First-principles data

* CdTeO4 (Pbcn), (100) surface: r2SCAN meta-GGA E_surf 0.75 J m-2
* La3N6Ti2 (No. 139): anisotropic Eliashberg theory in r²SCAN anisotropic Migdal–Eliashberg critical temperature Tc (r²SCAN, SOC-corrected where applicable) 0.0 K